DFT results

- ordered PbTe$_{0.5}$S$_{0.5}$ in R$\bar{3}$m, biaxial ε$_∥$ = +1.5%, (0001) plane: DFT-r2SCAN lowest optical phonon frequency at Γ (imaginary shown as negative) -35.04 1/cm
- ZrSc$_2$BaO$_6$ in P4/mmm: PET-OMat-S (machine-learned potential) lowest optical phonon frequency at Γ (imaginary shown as negative) -282.6 1/cm
- ordered Cd$_{0.5}$Zn$_{0.5}$S in R3m, fixed CdZnSe$_2$ cell: Stillinger-Weber (force field) lowest optical phonon frequency at Γ (imaginary shown as negative) 97.25 1/cm
- ordered Ge$_{0.75}$Sn$_{0.25}$ in C2/m: PET-OMat-S (machine-learned potential) lowest optical phonon frequency at Γ (imaginary shown as negative) 58.29 1/cm
- ordered Ba$_{0.5}$Sr$_{0.5}$ZrO$_3$ in Amm2: SevenNet-l3i5 (machine-learned potential) lowest optical phonon frequency at Γ (imaginary shown as negative) -35.88 1/cm
- Ga4PBi2Sb in I-42m: PET-OMAD-S (machine-learned potential) lowest optical phonon frequency at Γ (imaginary shown as negative) 47.54 1/cm
- CdKSb in P4/nmm, biaxial ε$_∥$ = +3%, (001) plane: PET-OMat-S (machine-learned potential) lowest optical phonon frequency at Γ (imaginary shown as negative) 44.24 1/cm
- Cd3HgZnSe5 in Cm: DFT-r2SCAN lowest optical phonon frequency at Γ (imaginary shown as negative) 22.41 1/cm
- MoTi$_2$HfSi$_8$ in Pm: PET-OMAD-S (machine-learned potential) lowest optical phonon frequency at Γ (imaginary shown as negative) 119.0 1/cm
- RbLiO in P63/mmc: optB88-vdW lowest optical phonon frequency at Γ (imaginary shown as negative) 60.99 1/cm
- ordered Hg$_{0.5}$Zn$_{0.5}$Te in P3m1: MACE-MPA-0 (machine-learned potential) lowest optical phonon frequency at Γ (imaginary shown as negative) 33.37 1/cm
- MoZrS$_4$ in P$\bar{6}$m2: GFN1-xTB (tight binding) (remark: doubtful: it relaxed to a cell whose proportions differ from the given one's by over 8%) lowest optical phonon frequency at Γ (imaginary shown as negative) 25.21 1/cm